Calculated properties

- amorphous InGaZnO4 with 6.9 OH per nm², band of the Ga-O stretch of O bonded to three Ga and Zn (mixed with the Zn-O stretch of O bonded to three Ga and Zn; one mode per cell) at the reacting site before the step O-GaMe2* + H2O → O-GaMe(OH)* + CH4 (earlier: GaMe3 binds at O-H and loses Me as CH4), 1.2 nm² cell: PBEsol (remark: such values missed their lab check in r2SCAN+rVV10; one small patch, and a learned potential made the glass; noisy force constants; less sure, as it couples to atoms that were held) harmonic frequency 489 cm-1
- α-cristobalite SiO₂(101) surface with 4.9 single silanol groups per nm², band of the bend of OH bonded to Hf and Si (mixed with the Si-O stretch of OH bonded to Si; one mode per cell) at the reacting site after the step O-Hf(OMe)3* → O-HfH(OMe)2* + H2C=O (earlier: Hf(OMe)4 monomer binds at O-H and loses OMe as MeOH), 1.6 nm² surface cell: rev-vdW-DF2 (remark: such values missed their lab check in r2SCAN+rVV10; the product may have lower forms) harmonic frequency 960 cm-1
- clean Mo(110), band of the antisymmetric deformation of CH3 bonded to In and Mo (the higher in wavenumber of 2 such; one mode per cell) at the reacting site after the step InMe3 → InMe2* + Me*, 1.1 nm² surface cell: rev-vdW-DF2 (remark: such values missed their lab check in r2SCAN+rVV10; the product may have lower forms) harmonic frequency 1373 cm-1
- α-GaN, pair made of a scandium-on-gallium substitution and a sulfur-on-nitrogen substitution, charge +1, C3v symmetry, local vibrational mode: the highest of 2, 2-fold degenerate, in a phonon gap: PBEsol at r²SCAN's lattice (remark: its lab check passed, but had no case like this) harmonic vibrational frequency 383 cm-1